| Compound | Space group | System | Method | Volume [Å³/atom] |
|---|---|---|---|---|
| Mg3ZnO4 | Cmmm, orthorhombic | -1.2% biaxial strain in the (001) plane | rigid-ion Morse (force field) | 9.3 |
| HfTa2Nb2N5 | I4mm | -0.75% biaxial strain in the (001) plane | SevenNet-0 (machine-learned potential) | 11.0 |